Computed values

crystal  system  method  remark  isotropic part of the nitrogen-14 hyperfine tensor [MHz]  dipolar hyperfine coupling T of ¹⁴N (A∥ = A_iso + 2T) [MHz]
aluminum nitride  Ni-for-Al substitution (Ni_Al), charge -2, spin 1/2, about Cs symmetry, nucleus: N with 3 Al at 1.82 Å and 1 Ni at 2.06 Å, 2.06 Å from the atom with the most spin  r²SCAN on HSE06 geometries  in a test radical the isotropic part was over 25% off the all-electron value  6.31  1.83